Simulation summary

formula; case; method; remark; lowest-energy removal cost among the sites examined, any ligands taken off the surface [eV]
α-Al2O3(1-102) (initially bare) after replacement of 1.6 O/nm² with 2 F per O; removal of one surface atom as AlF3(g), 1.22 nm^2 surface supercell; rev-vdW-DF2//r2SCAN+rVV10; "not checked against measurements; a rebuilt layer, which a real surface needn't reach; an upper bound"; 6.42